Calculated properties

Fe2O(PO4) [C2/c], double counting: following, kelvin: 600 by PBEsol+DMFT at 600 K, paramagnetic (remark: probably too wide) → paramagnet's gap by DMFT 4.2 eV
Al2 Ca1 La2 Mg1 [C2/m] by r²SCAN → volume 28.0 Å³/atom
Al1 Nb2 Ti1 [I4/mmm] by r²SCAN → volume 17.2 Å³/atom
Fe1 O4 Rb2 Ti1 [Cmc2_1] by HSE → band gap by HSE06 2.91 eV
Al1 Fe1 Y1 [R-3m] by r²SCAN → formation energy -0.27 eV/atom
Mg2ZnSb2 [P3m1] by HSE → calculated least direct gap 1.33 eV
Cl4 Co1 Sr1 [I4_1/a] by r2SCAN+U → formation energy -1.94 eV/atom
SrIrAl4Si2 [P4/mmm] by GGA-PBE → formation energy -0.55 eV/atom
La1 O5 Sr1 Ta1 [Cmc2_1] by r2SCAN+rVV10 → formation energy -3.46 eV/atom
LaFe2P2 [I4/mmm], no spin by r²SCAN → formation energy -0.87 eV/atom
B4 S1 Zr3 [P-6m2] by GGA-PBE → volume 12.0 Å³/atom
Cs1 Cu3 S4 Ti1 [C222_1] by r2SCAN+rVV10 → net magnetic moment 0.00 μB/atom